Simulation summary

[r²SCAN+rVV10] polar orthorhombic (Pca21) ZrO2 with Ba on 3.12% of the cation sites and compensating vacancies on 1.56% of the O sites, (001) film at 0% biaxial strain, one quasi-random Zr31BaO63 cell: volume per cation site = 34.22 Å³, mean polar displacement of the anions from their fluorite sites = 0.291 Å, mean in-plane stress (positive if tensile) = 0.0 GPa
[r²SCAN ΔSCF on r²SCAN+rVV10 geometries] clean TiN(100) surface, Cl atom (bonded to Al, and to Ti of the surface; one of 3 alike) of intact adsorbed AlCl3, areal coverage of 0.86 per square nanometer (remark: its lab check passed, but had no case like this): core-level Cl 2p3/2 binding energy (from the Fermi level, calibrated to one measured line) = 200.41 eV
[r²SCAN+rVV10] Ti:HfO2 in the non-polar Pbcn phase, 18.8% Ti on cation sites, fully relaxed Hf26Ti6O64 supercell, one special quasi-random structure (remark: not checked against measurements): shortest edge of the pseudocubic cell = 4.840 Å, middle edge of the pseudocubic cell = 5.140 Å, longest edge of the pseudocubic cell = 5.671 Å
[optB86b-vdW] bilayer of WSSe (S-W-Se from the bottom) on WSSe (Se-W-S from the bottom) in AbA CbC stacking, site order: bottom to top, uppercase = anion (remark: not checked against measurements; sensitive to the choice of valence shells): energy relative to AbA BaB stacking = 11.68 meV per unit cell, interlayer spacing between the facing atomic planes = 3.081 Å